At the RPBE on r2SCAN+rVV10 geometries level, one Au atom on free-standing monolayer 1T-SnS2 with one S vacancy in the upper face (remark: not checked against measurements) shows a penetration barrier from above, relative to the landing site of 1.69 eV and a through-layer migration barrier for an atom landing on the lower face, relative to its landing site of 1.41 eV.
According to transition-state theory on rev-vdW-DF2//r2SCAN+rVV10, the etch step (*Si)(*SiH)2SiH + H2O(g) → (*SiH)2SiH(OH) + *SiH (H2O breaking the Si-Si back bond) on H-terminated Si(110) (one H per surface Si atom) (lateral cell size: 1.25 nm²) (remark: r2SCAN+rVV10 missed its lab check on barriers) has a log10 of the reaction rate per free site in s⁻¹ from the gas phase at 1 Torr and 25 °C of -19.7, a log10 of the reaction rate per free site in s⁻¹ from the gas phase at 1 Torr and 250 °C of -10.1, a log10 of the reaction rate per free site in s⁻¹ from the gas phase at 1 Torr and 600 °C of -5.0 and a log₁₀ of the surface reaction rate constant k (s⁻¹) from the adsorbed state at 25 °C of -13.5.
According to a mean-field microkinetic model on rev-vdW-DF2 (worse than guessing on published processes), Cu thermal ALD process [CuCl]3/N2H4 on Cu(111) (doses: 10 Pa for 2 s then 100 Pa for 10 s, with 5 s purges) (remark: this model missed its lab check; growth may be false or begin too cold, as the functionals may put it too far downhill; no growth of Cu; that may be false, as this functional puts deposition too far uphill) has a net growth per cycle of copper at a deposition temperature of 100 °C of 0.00 atoms/nm² and a net growth per cycle of copper at a deposition temperature of 200 °C of 0.15 atoms/nm².
According to detailed balance with unit sticking on optB88-vdW//rev-vdW-DF2, the CF2O adsorbate on Rh(211) (remark: the same calculation in rev-vdW-DF2 missed its lab check on binding energies; some starts fell apart, so it may be short-lived) has a log10 of the thermal desorption rate constant k_des in s⁻¹ at 200 °C of 7.9, a log10 of the thermal desorption rate constant k_des in s⁻¹ at 300 °C of 9.5 and a log10 of the thermal desorption rate constant k_des in s⁻¹ at 400 °C of 10.6.
According to HSE06 hybrid DFT, Mn on Se's site in free-standing monolayer 2H-WSe2 (remark: may be a broken-symmetry spin state; such sites, shapes and spins missed their lab check) has a net magnetic moment from spin at q = +1 of 4 μ_B, a net magnetic moment from spin at q = 0 of 3 μ_B and a net magnetic moment from spin at q = -1 of 4 μ_B.
At the rev-vdW-DF2 level, the dissociation of adsorbed COOH into adsorbed CO2 and H on Ru(0001) (remark: not checked against measurements) shows an energy of reaction with all species adsorbed separately of -0.15 eV.
According to r2SCAN with HSE06 band edges, B_Si in 4H-silicon carbide (P6_3mc) (site 2b, first shell 4 × C at 1.89 Å on average, in the dopant's best-case growth limit, with B at -0.16 eV and Si at -0.59 eV versus their elemental reference phases) (remark: not checked against measurements) has an E_f(q = -1, E_F = E_VBM) of 2.94 eV and a formation energy with the Fermi level at midgap of 1.37 eV.
According to r2SCAN+rVV10, wurtzite AlN co-doped with Zn (8.33% of cation sites) and Ti (8.33% of cation sites) ((0001) film, ε_xx = ε_yy = -1%, single SQS cell (Al40Zn4Ti4N48)) has a mean in-plane Born effective charge of N (plane normal to c) of -2.59 e and a mean BEC of N along c of -2.79 e.
According to HISS + transition-state theory with a kT/h prefactor, a Si dangling bond (backed by three Si, a centre of the Pb family) near the interface of SiO2 on Si0.75Ge0.25(110) coherently strained to Si (0.7 Å into the Si0.75Ge0.25 from interface 2, total charge +1, reaction: Si-H → bare Si + H in a nearby bond) (remark: one path at one site in one model; may include a change elsewhere in the stack; the same calculation in HSE06 missed its lab check) has a log10 of the backward rate constant in s⁻¹, including ZPE correction, at 125 °C of 3.2 and a log10 of the backward rate constant in s⁻¹, including ZPE correction, at 400 °C of 7.4.
According to r2SCAN ΔSCF on r2SCAN+rVV10 geometries, an O atom (in HOZn; bonded to H and Zn, and to Zn of the surface; accepting an H bond from O) of the adsorbed product of the step O-ZnEt* + H2O → O-Zn(OH)* + C2H6 (earlier: ZnEt2 binds at O-H and loses Et as C2H6) on (0001)-oriented wurtzite-phase ZnO, surface-hydroxylated to 5.6 bridging OH groups/nm² (0.92 nm⁻² coverage) (remark: not checked against measurements; the slab has an unscreened polarization field; the product may have lower forms) has an O 1s BE shift from O with 2 bonded H neighbors in H2O vapor of -5.32 eV, an initial-state part of BE(O 1s) − BE(1s of O bonded to 2 H in H2O gas) of -1.87 eV and an electronic relaxation part of the oxygen 1s XPS shift, referenced to O attached to 2 H in H2O vapour of -3.45 eV.
According to optB86b-vdW on r2SCAN geometries, nickel diffusion via vacancies in hexagonal tantalum mononitride (P-6m2) (substitutional on the Ta site, paired with a Ta vacancy, chemical potentials limited by the elemental phases or spontaneous vacancy formation, competing compounds neglected) (remark: the same calculation in r2SCAN missed its lab check; a lower path may be missing; diffusion in real samples may be far faster) has an activation energy of diffusion with equilibrium vacancies, Ta-rich of 6.17 eV and an activation energy of diffusion with equilibrium vacancies, N-rich of 3.50 eV.
According to r2SCAN ΔSCF on HSE06 geometries, a C atom (bonded to 4 Si at 1.88 to 1.98 Å; 2.0 Å from the defect's centre; 1.3 Å into the 4H-SiC from the interface at the Si face (0001) of 4H-SiC) at a Si dangling bond (backed by three C) (charge -1; 0.5 Å into the 4H-SiC from the interface at the Si face (0001) of 4H-SiC) in a stack of polar-face SiO2/4H-SiC interface model 2 (remark: atoms' shifts narrowly missed their lab check; one small model of the interface) has a C 1s chemical shift relative to the same atom in the absence of the defect of -0.84 eV.